DFT results

reaction Ti(N(CH3)2)3(Cp)* → Ti(N(CH3)2)3* + (Cp)* on Si-terminated C54-TiSi2(111) by rev-vdW-DF2 (remark: a much lower path may exist; DFT didn't follow the whole path) -> d(Ti–C) at the transition state for the bond being cleaved 2.56 Å, transition-state imaginary-mode wavenumber with immobile slab atoms, sign dropped 52 cm-1, net Bader charge of the adsorbate at the transition state -0.39 e, ZPE correction to the forward barrier -0.10 eV